Simulation summary

With r2SCAN meta-GGA, we obtain for Hf6Co4Si3Ge3 (Amm2) an E_f of -0.7 eV/atom. With SCAN, we obtain for Al4PNSb2 (I-42m) (remark: doubtful: it includes the strain energy of another functional's geometry) an E_f of -0.4 eV/atom. Calculations on Zr₃TaSe₈ (No. 164) with rev-vdW-DF2 yield an E_f of -1.2 eV/atom. With SOGGA11-X, we obtain for ZnGa₂S₄ (No. 164) a calculated band gap Eg of 3.5 eV.